Calculated properties

## YScIn2N4 (space group R-3m), (11-20) surface, 5.0 Å film
LDA results
remark: doubtful: it includes the strain energy of another functional's geometry
surface energy σ: 2.4 J m-2